{"compound": "GaHfTe", "space_group": "#129", "method": "r2SCAN meta-GGA", "number of electrons in occupied 5s states per Te atom": 1.7, "barycentre of the filled part of the Te 5s band referenced to the Fermi energy [eV]": -12.05, "number of electrons in occupied 5p states per Te atom": 4.2, "barycentre of the filled part of the Te 5p band referenced to the Fermi energy [eV]": -3.75}
{"compound": "MnPt6Ga", "space_group": "#123", "method": "r2SCAN meta-GGA", "wavelength of the dip in R(λ) [nm]": 520, "reflectance at the dip [%]": 57}
{"compound": "Tl2CeNdS4", "space_group": "P2/m", "method": "r2SCAN+rVV10", "formation energy from the elements [eV per atom]": -1.68}
{"compound": "Ba3Pd3Ge", "space_group": "#63", "method": "r2SCAN meta-GGA", "number of electrons in occupied 5p states per Ba atom": 6.0, "barycentre of the filled part of the Ba 5p band referenced to the Fermi energy [eV]": -13.95, "number of electrons in occupied 4d states per Pd atom": 9.5, "barycentre of the filled part of the Pd 4d band referenced to the Fermi energy [eV]": -2.79, "number of electrons in occupied 4s states per Ge atom": 1.7, "barycentre of the filled part of the Ge 4s band referenced to the Fermi energy [eV]": -8.26}